Computed values

formula	system	method	remark	tilt of the tails from the surface normal [degrees]
clean Re(0001)	ordered monolayer of the thiol C8H18S (R-SH → RS* + ½ H2, R = octyl), grafting density 5.08 molecules/nm², 1 per simulation cell	rev-vdW-DF2	this kind of calculation missed its lab check; such tilts were far too large	22
clean Ag(111)	ordered monolayer of the phosphonic acid C6H6F9O3P (R-PO(OH)2 → RPO3H* + ½ H2, R = 1H,1H,2H,2H-perfluorohexyl), grafting density 2.78 molecules/nm², 1 per simulation cell	rev-vdW-DF2	this kind of calculation missed its lab check; such tilts were far too large	54
clean Co(0001)	ordered monolayer of the carboxylic acid C7HF5O2 (R-COOH → RCOO* + ½ H2, R = pentafluorophenyl), grafting density 2.72 molecules/nm², 1 per simulation cell	rev-vdW-DF2	this kind of calculation missed its lab check; such tilts were far too large	3
clean Pt(111)	ordered monolayer of the carboxylic acid C9H18O2 (R-COOH → RCOO* + ½ H2, R = octyl), grafting density 3.75 molecules/nm², 1 per simulation cell	rev-vdW-DF2	this kind of calculation missed its lab check; such tilts were far too large	50
clean Ni(111)	ordered monolayer of the sulfonic acid C8H18O3S (R-SO3H → RSO3* + ½ H2, R = octyl), grafting density 3.21 molecules/nm², 1 per simulation cell	rev-vdW-DF2	this kind of calculation missed its lab check; such tilts were far too large	56
uncoated rutile-phase GeO₂(110)	ordered monolayer of the thiol C10H5F17S (R-SH → RS* + H*, R = 1H,1H,2H,2H-perfluorodecyl, H* on a surface anion), grafting density 2.8 molecules/nm², 1 per simulation cell	rev-vdW-DF2	this kind of calculation missed its lab check; sensitive to the slab's thickness; such tilts were far too large	44
H-terminated Ge(100)-(2×1) (one H per dimer atom)	ordered monolayer of the alkene C13H24 (Ge-H* + R-CH=CH2 → Ge-CH2CH2R*, R = undec-10-enyl), grafting density 3.13 molecules/nm², 1 per simulation cell	rev-vdW-DF2	this kind of calculation missed its lab check; such tilts were far too large	59
clean Rh(111)	ordered monolayer of the phosphonic acid C6H6F9O3P (R-PO(OH)2 → RPO3H* + ½ H2, R = 1H,1H,2H,2H-perfluorohexyl), grafting density 2.3 molecules/nm², 1 per simulation cell	rev-vdW-DF2	this kind of calculation missed its lab check; such tilts were far too large	54
uncoated rutile-phase SnO₂(110)	ordered monolayer of the thiol C11H24S (R-SH → RS* + H*, R = undecyl, H* on a surface anion), grafting density 2.33 molecules/nm², 1 per simulation cell	rev-vdW-DF2	this kind of calculation missed its lab check; sensitive to the slab's thickness; such tilts were far too large	66